DFT results

According to r2SCAN+rVV10, tetragonal P42/nmc ZrO₂ with Ge and Sn substituting 6.25% and 6.25% of the cations, respectively (stress-free, one quasi-random Zr28Ge2Sn2O64 cell) has an effective CN of O of 3.0 and a mean bond length at O sites of 2.099 Å.

According to r2SCAN+rVV10, ZnO in the flat-layer P6_3/mmc-type hexagonal structure (planarity imposed), with Li on 16.7% and In on 16.7% of cation sites (stress-free, one quasi-random Zn32Li8In8O48 cell) has an effective CN of O of 4.4 and a mean bond length at O sites of 2.043 Å.